Crystal  Case  Method  Remark  Mixing energy relative to isostructural HfTiSe$_{4}$ and HfTiTe$_{4}$ sheets [meV atom⁻¹]
ordered Hf$_{0.5}$Ti$_{0.5}$Te$_{0.5}$Se$_{1.5}$  ultrathin sheet  LDA  doubtful: it includes the strain energy of another functional's geometry  1.075